DFT-PBEsol gives Ga<sub>0.75</sub>Sc<sub>0.25</sub>N in the NaCl (B1) structure containing 2.08% gadolinium on the metal sites (unstressed, disorder represented by a single Ga<sub>35</sub>Sc<sub>12</sub>GdN<sub>48</sub> quasirandom cell) (remark: not checked against measurements) a lattice constant a of 4.312 Å. DFT (r2SCAN) gives nonpolar layered hexagonal GaN in which the layers are held flat, zinc substitutes for 18.8% of the cations and 6.25% of the nitrogen sites are left empty to compensate (unstressed, disorder represented by a single Ga<sub>39</sub>Zn<sub>9</sub>N<sub>45</sub> quasirandom cell) (remark: not checked against measurements) a lattice constant a of 3.355 Å and a lattice constant c of 4.631 Å.